First-principles data

HISS predicts that the (001) surface of Ag4TeO5 (space group I4/m) (7.8 Å film) (remark: doubtful: this k-mesh is coarse for a metal) has a valence band maximum below the vacuum level of 6.92 eV.

HSE06 predicts that the selenium(111) surface (space group Pm3̄m) (6.4 Å thin film) has a D(E) averaged from about 0.2 eV below to about 0.2 eV above E_F of 0.468 states/eV per atom.